Task: estimate the HSE06 result for the (0001) surface of ZrMo2O8 in P-31c (ending in 3 O over 3 Mo, from the bulk band edges).
Answer: IP 9.9 eV

Q: What does HSE06 give for the (210) surface of niningerite (MgS) (terminated by half a plane of MgS over MgS, from the bulk band edges)?
A: The IP is 6.1 eV.

Q: What does r2SCAN give for the orthorhombic Ba2 O5 Re1(101) surface in Pnma, no. 62 (terminated by 2 O over Ba, from the bulk band edges)?
A: The IP is 2.3 eV.

Task: estimate the HSE06 result for the (101) surface of SrBi2Ta2O9 in I4/mmm (ending in half a plane of O over Sr, from the bulk band edges).
Answer: IP 5.6 eV

Task: estimate the r2SCAN result for the (001) surface of CsNdP4O12 in P21 (ending in O over P and O, from the bulk band edges) (remark: 4f levels left out).
Answer: IP 8.5 eV

Q: What does HSE06 give for the cubic Cl1 Na3 O1(110) surface in Pm-3m, no. 221 (terminated by half a plane of Na over NaOCl, from the bulk band edges)?
A: The IP is 3.8 eV.

Task: estimate the HSE06 result for the orthorhombic Ag3 N5 O6(100) surface in Cmc2_1, no. 36 (terminated by O over Ag, from the bulk band edges).
Answer: IP 7.0 eV

Q: What does HSE06 give for the triclinic Gd3 La5 O12(001) surface in P1, no. 1 (terminated by LaO2 over O and 2 La, from the bulk band edges)?
A: The IP is 4.9 eV.